Calculated properties

rhombohedral Co2MoSi3 [R3m, No. 160]
functional: PBEsol
bulk modulus: 209 GPa